Calculations on oxygen interstitial at the Si-core Lomer edge dislocation in SiC [#216] (Burgers vector 1/2⟨110⟩, line along ⟨110⟩, glide plane (001), core structure: 5/7 ring, one defect per 12.3 Å of line) with HSE06 on r2SCAN geometries (remark: not checked against measurements; the crystal between the cell's cores is strongly sheared) yield an equilibrium charge state q at the dislocation core for EF = E_VBM + Eg/2 of 0.00 e and a thermodynamically stable defect charge state in bulk, midgap Fermi level of 0.00 e. Calculations on an extra Sc atom in hydrogenated amorphous silicon nitride (SiN:H) with 20% H (Fermi level at mid-gap) with r2SCAN+rVV10 on r2SCAN geometries (remark: not checked against measurements; the glass is a bond-switching model; the guest binds to a flaw of the glass in some cells) yield an energetically favoured charge state of 1 e. With HSE06 on r2SCAN geometries, we obtain for Ge substituting for As at the As core of a 30° Shockley partial in BAs [#216] (Burgers vector 1/6⟨112⟩, line along ⟨110⟩, glide plane (111), core structure: glide set, with its core atoms paired along the line, one defect per 13.5 Å of line) (remark: not checked against measurements) an equilibrium charge state q at the dislocation core for EF = E_VBM + Eg/2 of -1 e and a thermodynamically stable defect charge state in bulk, midgap Fermi level of -1 e. Calculations on Cr substituting for Ga at the Ga-core Lomer edge dislocation in GaAs [#216] (Burgers vector 1/2⟨110⟩, line along ⟨110⟩, glide plane (001), core structure: 5/7 ring, one defect per 16.0 Å of line) with HSE06 on r2SCAN geometries (remark: not checked against measurements; the crystal between the cell's cores is strongly sheared) yield an equilibrium charge state q at the dislocation core for EF = E_VBM + 47% of Eg of 0.00 e, a most stable charge state in the bulk with the Fermi level 47% of the way up the gap of -1 e, a (+1/0) transition level above the bulk valence band maximum for the defect in bulk material of 0.09 eV and a (0/-1) transition level above the bulk valence band maximum for the defect in bulk material of 0.62 eV. Calculations on interstitial Ag in a-SiN:H with 20 at.% H (EF at midgap) with r2SCAN meta-GGA (remark: not checked against measurements; the glass is a bond-switching model; the guest binds to a flaw of the glass in some cells) yield an energetically favoured charge state of 1 e. With PBEsol on r2SCAN geometries, we obtain for an excess Ag atom in non-crystalline HfSiO4 (EF at midgap) (remark: not checked against measurements; a learned potential made the glass) an energetically favoured charge state of 1 e. Calculations on an excess Ca atom in non-crystalline In2O3 (EF at midgap) with HSE06 on r2SCAN geometries (remark: not checked against measurements; a learned potential made the glass) yield an energetically favoured charge state of 2 e. With DD-PBE0 on r2SCAN geometries, we obtain for an excess Ag atom in non-crystalline HfO2 (EF at midgap) (remark: not checked against measurements; a learned potential made the glass) an energetically favoured charge state of 1 e.